Q: What does r2SCAN+rVV10 give for Y₃CuGeSe₇ (P6₃, hexagonal)?
A: The shear modulus is 29 GPa and the Young's modulus is 76 GPa.